Computed values

With PBEsol, we obtain for polar orthorhombic (Pca21) ZrO2 with Gd on 6.25% of the cation sites and Ta on 6.25% of the cation sites (stress-free, one quasi-random Zr28Gd2Ta2O64 cell, lowest unconstrained path found for polarization reversal in 32 formula units) (remark: not checked against measurements; its saddle is one of uniform reversal) a ferroelectric switching barrier of 29.5 meV per formula unit.

Calculations on a self-supporting film (orientation (110), thickness 0.25 nm) of Cu (copper) (Fm-3m, no. 225) (2 ML thick) with r2SCAN (remark: not checked against measurements) yield a formation energy per atom relative to the parent bulk crystal at 0 K of 0.937 eV per atom and an effective surface energy γ_eff at 0 K (excess energy per nominal area) of 1.66 J/m².

With r2SCAN, we obtain for substitutional W on the Mo site adjacent to substitutional O on the S site in 2H-molybdenum disulfide (P6_3/mmc, no. 194) (2H polytype, at the measured lattice, charge 0, Cs symmetry, atom: the defect's O, with 1 W and 2 Mo as neighbours) an Einstein frequency along the stiffest axis (all other atoms fixed) of 531 cm^-1, a single-atom vibrational frequency along the axis of intermediate stiffness with all other atoms frozen of 477 cm^-1 and an Einstein wavenumber along the softest principal axis (all other atoms fixed) of 462 cm^-1.

Calculations on 6-atom W cluster on CH3-covered Si(111) with full coverage of one CH3 on each top-layer Si atom (lowest-lying isomer found, unreacted with the support) with r2SCAN+rVV10 (remark: this method missed its lab check) yield an E_f/atom, referenced to the bulk metal of 3.91 eV and a binding energy per atom relative to free atoms (positive = bound) of 4.45 eV.